We ran r²SCAN on the (110) facet of MoNbO4 (space group P2/c) and found that its surface energy is 1.47 J/m2.
When the (112) surface of Cs8PdI6 (space group I4/mmm) is calculated with r2SCAN+rVV10, the surface energy is 0.19 J/m2.
When the (0001) facet of LaKO2 (space group R-3m) is calculated with r²SCAN, the surface energy is 0.62 J/m2.
We ran r²SCAN on the (310) facet of AlAg2Zr2 (space group P4/mbm) and found that its surface energy is 1.53 J/m2.
When the (001) facet of YCsTe4 (space group P4/nbm) is calculated with r2SCAN+rVV10 (remark: may be polar), the surface energy is 0.63 J/m2.
We ran r²SCAN on the (100) facet of Pd7Sc (space group Fm-3m) and found that its surface energy is 1.73 J/m2.
When the (0001) facet of SnZnP2 (space group R-3m) is calculated with r2SCAN+rVV10, the surface energy is 0.42 J/m2.
When the (210) facet of ZrAs2 (space group Pnma) is calculated with r²SCAN, the surface energy is 0.98 J/m2.
We ran r²SCAN on the (010) facet of IrAlO4 (space group Cmmm) and found that its surface energy is 0.92 J/m2.
We ran r²SCAN on the (111) facet of Sn3ZrO8 (space group P-421m) (remark: may be polar) and found that its surface energy is 1.53 J/m2.
We ran r2SCAN+rVV10 on the (0001) facet of AgInC2O6 (space group P63/m) (terminated at a different atomic plane) (remark: may be polar) and found that its surface energy is 1.02 J/m2.
When the (11-1) facet of MoVLiO6 (space group P-1) is calculated with r²SCAN, the surface energy is 0.42 J/m2.